| Formula | Case | Theory | Remark | Result |
|---|---|---|---|---|
| bare Cu(111) | reaction Ta(NMe2)5 → Ta(NMe2)4* + NMe2* (Ta(NMe2)5 = pentakis(dimethylamido)tantalum) at a full inhibitor layer of acetylacetone (enol) (bound by Hacac → C5H7O2* + ½ H2; 2.7 per nm²), 1.48 nm² cell | r2SCAN+rVV10 | an unconfirmed saddle; the inhibitors move aside, over an unknown barrier | Bader atomic charge of the Cu atom taking part in the reaction, at the transition state 0.22 e; Bader atomic charge of the Ta atom taking part in the reaction, at the transition state 2.54 e; Bader atomic charge of the N atom taking part in the reaction, at the transition state -1.08 e |
| Cu₂O(100) with a bridging OH density of 5.6 nm⁻², as a model of the native oxide on Cu | reaction Ru(dmpd)2 → C14H21Ru* + H* (by C-H scission; Ru(dmpd)2 = bis(2,4-dimethylpentadienyl)ruthenium), slab cell with a surface area of 1.43 nm² | r2SCAN+rVV10 | - | Bader atomic charge of the Cu atom taking part in the reaction, at the transition state 0.53 e; Bader atomic charge of the O atom taking part in the reaction, at the transition state -1.16 e; Bader atomic charge of the C atom taking part in the reaction, at the transition state -0.48 e; Bader atomic charge of the H atom taking part in the reaction, at the transition state 0.43 e |